Calculated properties

Within MS-PBEl, Mg_Zn in NiZnAs (space group F-43m) (on 1 of 8 sublattice sites) is found to have a density of states within about 0.4 eV of the Fermi level of 0.424 states/eV per atom. Zn_Au in LaAuCuGa₂ (space group Cmme) (on 1 of 6 sublattice sites) was studied in MACE-MPA-0 (machine-learned potential), where its substitution energy equals 0.26 eV. Within hybrid DFT (HSE06), a (0001)-oriented surface of Nb₃C₂ (space group R-3c) (7.5 Å thick film) is found to have a work function of 4.69 eV. Within DFT (r2SCAN), neutral V_Ag (site 4 of 4) in Ag₇Cu (space group P-1) (24-atom supercell) is found to have a mean outward shift of the defect site's first shell of neighbours of -0.036 Å and a largest shift of a host atom of 0.117 Å. Within r²SCAN+rVV10, a (11-20)-oriented surface of θ-tantalum nitride (space group P-6m2) (4.4 Å thick film) (remark: doubtful: it includes the strain energy of another functional's geometry) is found to have a surface energy of 3.82 J/m2. The (010) surface of Ti2PtAl3 (space group Cmmm) (12.0 Å film) was studied in r²SCAN+SOC, where its density of states within about 0.2 eV of the Fermi level equals 0.736 states/eV per atom. Within DFT (r2SCAN), Sr₂OsRhO₆ (space group R-3) is found to have a net moment of 0.30 μB/atom. Ag8In (space group I4/mmm) was studied in DFT (PBEsol), where its volume equals 17.1 Å³/atom. Within DFT (r2SCAN), Sr6CuAg5Zn6 (space group P-62m) is found to have a density of 5.771 g/cm³, a mean distance to the nearest neighbour of 2.913 Å, a lattice constant a of 7.579 Å, a lattice constant c of 8.796 Å, a mean distance from Ag to its 9 nearest neighbours of 3.099 Å and a mean distance from Cu to its 9 nearest neighbours of 2.800 Å. Ti_In (site 2 of 3) in ordered In₀.₃₇₅Ga₀.₆₂₅P₀.₈₇₅Sb₀.₁₂₅ (space group Pm) (on 1 of 6 sublattice sites) was studied in hybrid DFT (HSE06), where its calculated widest gap near the Fermi level equals 0.937 eV, its calculated gap between filled and empty levels equals 0.937 eV, its net spin moment of the cell equals 1 μB and its largest spin moment on one atom equals 0.844 μB. Ge_Al in CoAl₂ (space group P4/mmm) (on 1 of 16 sublattice sites) was studied in DFT (r2SCAN), where its substitution energy equals 0.64 eV. Within DFT (PBEsol), Ag substituting for Au in BaMg2Au2 (space group I4/mmm) (1 in 10) is found to have a substitution energy of 0.94 eV.